- CrGaSe3 (No. 11), ISPIN = 1: rev-vdW-DF2 total energy with respect to the ferromagnetically initialized calculation 420.1 meV per Cr atom